When Al on Ga's site in wurtzite GaN (P63mc) (neutral) is calculated with GGA-PBEsol, the interatomic separation r(Al-N) for the 4 N atoms closest to Al is 1.90 Å and the stretching force constant between aluminum and each of its 4 nearest nitrogen atoms is 8.5 eV/Å².